Q: What does r2SCAN give for β-phase Ga₂O₃ (C2/m) doped on Ga sites to Al/(Al + Ga) = 2.5 at.% (9.5×10²⁰ Al atoms/cm³) (periodic array of neutral dopants, site beside 6 O, at the undoped r2SCAN lattice, a competing form, moved to the site beside 4 O, site symmetry m) (remark: not checked against measurements)?
A: The energy relative to the preferred form with site symmetry m is 0.06 eV, the ⟨dNN⟩ around Al is 1.774 angstrom, the minimum nearest-neighbor bond length d_min of Al is 1.765 angstrom, the maximum Al–ligand bond length is 1.800 angstrom and the displacement Δr of Al relative to the host lattice site is 0.01 angstrom.

Task: estimate the r2SCAN result for N-doped 4H-SiC (P6₃mc, 1.3×10²¹ cm⁻³, 2.78% of Si sites substituted) (periodic array of neutral dopants, site beside 4 C (quasi-cubic), at the undoped r2SCAN lattice, lowest competing form, moved to the site beside 4 C (hexagonal), site symmetry m) (remark: not checked against measurements).
Answer: energy relative to the preferred form with site symmetry m 0.02 eV, ⟨dNN⟩ around N 1.808 angstrom, minimum nearest-neighbor bond length d_min of N 1.599 angstrom, maximum N–ligand bond length 2.431 angstrom, displacement Δr of N relative to the host lattice site 0.33 angstrom and total magnetic moment per dopant 1 μB

Task: estimate the r2SCAN result for Si₃Ge:N (P-4m2, [N] = 7.5×10²⁰ cm⁻³, 2.08% of Si sites) (ordered alloy, periodic array of neutral dopants, site beside 4 Si, at the undoped r2SCAN lattice, lowest competing form, site symmetry -42m) (remark: not checked against measurements).
Answer: energy relative to the preferred form with site symmetry m 0.32 eV, ⟨dNN⟩ around N 2.040 angstrom and displacement Δr of N relative to the host lattice site 0.00 angstrom

Task: estimate the r2SCAN result for β-Ga₂O₃:Zr (C2/m) with [Zr] = 1.6×10²¹ cm⁻³ (4.17% of the Ga sites) (periodic array of neutral dopants, site beside 6 O, at the undoped r2SCAN lattice, a competing form, moved to the site beside 4 O, site symmetry m) (remark: not checked against measurements).
Answer: energy relative to the preferred form with site symmetry m 0.78 eV, ⟨dNN⟩ around Zr 1.953 angstrom, minimum nearest-neighbor bond length d_min of Zr 1.939 angstrom, maximum Zr–ligand bond length 1.976 angstrom and displacement Δr of Zr relative to the host lattice site 0.14 angstrom

Task: estimate the r2SCAN result for tetragonal SnO₂ (P42/mnm) with 2.08% of the O atoms replaced by Se (1.1×10²¹ cm⁻³) (periodic array of neutral dopants, at the undoped r2SCAN lattice, a competing form, site symmetry mm2) (remark: not checked against measurements).
Answer: energy relative to the preferred form with site symmetry m 0.23 eV, ⟨dNN⟩ around Se 2.364 angstrom, minimum nearest-neighbor bond length d_min of Se 2.337 angstrom, maximum Se–ligand bond length 2.377 angstrom and displacement Δr of Se relative to the host lattice site 0.10 angstrom

Task: estimate the r2SCAN result for Ta-doped InGaZnO₄ (R3m, 25% of Zn sites substituted, 3.1×10²¹ cm⁻³) (crystal with Ga and Zn in separate layers, periodic array of neutral dopants, at the undoped r2SCAN lattice, a competing form, site symmetry 3m) (remark: not checked against measurements).
Answer: energy relative to the preferred form with site symmetry m 0.06 eV, ⟨dNN⟩ around Ta 2.055 angstrom, minimum nearest-neighbor bond length d_min of Ta 1.993 angstrom, maximum Ta–ligand bond length 2.227 angstrom, displacement Δr of Ta relative to the host lattice site 0.11 angstrom and total magnetic moment per dopant 1.75 μB

Task: estimate the r2SCAN result for W-doped InGaZnO₄ (R3m, 25% of Zn sites substituted, 3.1×10²¹ cm⁻³) (crystal with Ga and Zn in separate layers, periodic array of neutral dopants, at the undoped r2SCAN lattice, a competing form, site symmetry 3m) (remark: not checked against measurements).
Answer: energy relative to the preferred form with site symmetry m 0.22 eV, ⟨dNN⟩ around W 2.027 angstrom, minimum nearest-neighbor bond length d_min of W 1.971 angstrom, maximum W–ligand bond length 2.191 angstrom, displacement Δr of W relative to the host lattice site 0.12 angstrom and total magnetic moment per dopant 2.43 μB

Q: What does r2SCAN give for Si3Ge (P-4m2) with N on 4.17% of the Si sites (1.5×10²¹ cm⁻³) (ordered alloy, periodic array of neutral dopants, site beside 4 Si, at the undoped r2SCAN lattice, a competing form, site symmetry -42m) (remark: not checked against measurements)?
A: The energy relative to the preferred form with site symmetry m is 0.25 eV, the ⟨dNN⟩ around N is 2.045 angstrom and the displacement Δr of N relative to the host lattice site is 0.00 angstrom.